First-principles data

At the WC level, RuCo2Pt3Ni2 [P4mm] shows a net magnetic moment μ of 0.49 μ_B/atom.

According to MACE-MPA-0+D3(BJ) (machine-learned potential), LuGa2AlO6 [R3] has a formation energy per atom of -2.79 eV/atom.